BEEF-vdW run on Ag5ZnP [No. 123] finished: average DOS within approximately ±0.4 eV of the Fermi level = 0.318 states/eV per atom
GGA-PBEsol run on La2AuAl6Ge4 [R-3m] finished: average DOS within approximately ±0.4 eV of the Fermi level = 0.298 states/eV per atom, polycrystalline shear modulus in the Voigt-Reuss-Hill approximation = 44.88 GPa, Young's modulus (Voigt–Reuss–Hill average) = 114.0 GPa, elastic tensor component C11 = 146.4 GPa, elastic tensor component C12 = 46.02 GPa, elastic tensor component C13 = 54.36 GPa
GGA-PBEsol run on Pd7Al [No. 225] finished: average DOS within approximately ±0.4 eV of the Fermi level = 1.140 states/eV per atom
GGA-PBEsol run on Cu6InO8Cl [No. 225], neutral O vacancy, 32-atom supercell finished: average DOS within approximately ±0.4 eV of the Fermi level = 0.477 states/eV per atom
GGA-PBEsol run on La2AgAu3Sn4 [P-4m2] finished: average DOS within approximately ±0.4 eV of the Fermi level = 0.388 states/eV per atom
HSE run on Ti5Al2C2N [No. 166], Hf replacing Ti (next to 3 C), 1/20 substitution finished: average DOS within approximately ±0.4 eV of the Fermi level = 0.291 states/eV per atom
r2SCAN+SOC run on ordered W0.8Mo0.2C [No. 187] finished: average DOS within approximately ±0.4 eV of the Fermi level = 0.158 states/eV per atom
r²SCAN run on Ti2MoPd [P4/mmm], Cr substituting for Mo, 1 in 8 finished: average DOS within approximately ±0.4 eV of the Fermi level = 0.705 states/eV per atom